| Formula | Space group | Case | Functional | Lowest zone-center optical phonon frequency (negative if imaginary) [cm^-1] |
|---|---|---|---|---|
| rhombohedral Bi | R-3m | biaxial ε∥ = +0.8%, (11-20) plane | GGA-PBEsol | 67.63 |